DFT results

Fe$_{2}$CoO$_{4}$ (Fd-3m), (001) in-plane biaxial strain of -3%
functional: rigid-ion Morse (force field)
strain energy: 13.56 meV per atom
mean in-plane normal stress in the tension-positive convention: -7.335 GPa